| compound | system | theory | remark | result |
|---|---|---|---|---|
| aminated monoclinic HfO2(001), with 3.8 bridging NH2 and 3.8 bridging OH per nm², then modified (added HCl: 5.7 per nm²) | recoil ejection of NH4 from the surface, kick along the outward normal to the group NH4 as a whole, which has no covalent bonds to the surface and whose N lies 0.54 Å below the highest atom, 1.06 nm² cell at 0 K, one trajectory after a recoil of 1.122 eV, the departing fragment being the kicked atoms with any ligands that hung on them, less any that have broken away | r2SCAN molecular dynamics | may be off, as the trajectory didn't conserve energy well | E<sub>⊥</sub> of the departing fragment at 175.3 fs 0.09 eV |
| initially bare W(110), then modified (added O: 4.7 per nm²) | recoil ejection of WO2 from the surface, kick along the outward normal to the group WO2 as a whole with ligands that it shared with its neighbours, which has 10 W-W and 4 O-W bonds to the surface and whose W lies 1.15 Å below the highest atom, 0.85 nm² cell at 0 K, one trajectory after a recoil of 14.04 eV, the departing fragment being the kicked atoms with any ligands that hung on them, less any that have broken away | r2SCAN molecular dynamics | - | E<sub>⊥</sub> of the departing fragment at 15.47 fs 11.23 eV; E<sub>⊥</sub> of the departing fragment at 34.3 fs 7.72 eV; E<sub>⊥</sub> of the departing fragment at 54.7 fs 6.13 eV; E<sub>⊥</sub> of the departing fragment at 75.7 fs 5.59 eV; E<sub>⊥</sub> of the departing fragment at 99.7 fs 3.21 eV; E<sub>⊥</sub> of the departing fragment at 137.82 fs 1.38 eV |